First-principles data

A neutral In vacancy (site 6 of 6) in In3N2As [Cm] (36-atom cell, from the pure elements) was studied in HSE06 (remark: doubtful: it includes the strain energy of another functional's geometry), where its defect formation energy equals 2.12 eV.
Within PET-OMAD-S (machine-learned potential), the point defect Sb_Au^0 (site 2 of 2) in Au3 In2 Sb1 [C2/m, no. 12] (36-atom cell, chemical potentials of the pure elements) is found to have a defect formation energy of 0.99 eV.
The point defect Hf_Ti^0 (site 1 of 2) in Ge1 Hf1 O8 Ti2 [Pm, no. 6] (24-atom cell, chemical potentials of the pure elements) was studied in PET-OMat-S (machine-learned potential), where its defect formation energy equals -1.21 eV.
Within r²SCAN+rVV10, the point defect Va_S^0 (site 4 of 8) in Mo2 S8 W1 Zr1 [P3m1, no. 156] (36-atom cell, chemical potentials of the pure elements) is found to have a defect formation energy of 3.58 eV.